First-principles data

When InBAl2N4 (space group Pm) is calculated with DFT-PBE, the ΔHf is -0.65 eV/atom.
We ran LDA+U on Ni2HfTiO6 (space group R3) (+0.8% biaxial strain in the (0001) plane) and found that its highest spin magnetic moment among all atomic sites is 1.700 μ_B.
We ran HSE06@PBE on NaLaSn₂O₆ (space group P4/mmm) (at a pressure of 12 GPa) and found that its calculated E_gap is 3.85 eV.
We ran DFT-r2SCAN on Pd₆GeSi₂ (space group P-62m) (ε_[11-20] = +0.5%, uniaxial) and found that its average Poisson strain is -0.225 %.